## cubic diamond (carbon), Sc substitutional, charge +1
DFT-PBEsol results
remark: rough, as its electronic state depends on the k-points; rough, as it relaxed to another structure than r2SCAN's; that move may be an artifact of one k-point; rough, as its distortion may be an artifact of one k-point
on-site force constant of Sc along the softest direction: 17.6 eV/Å²
middle eigenvalue of the on-site force-constant matrix of Sc: 31.2 eV/Å²
maximum principal value of the onsite force-constant tensor Φii of the scandium atom: 57.2 eV/Å²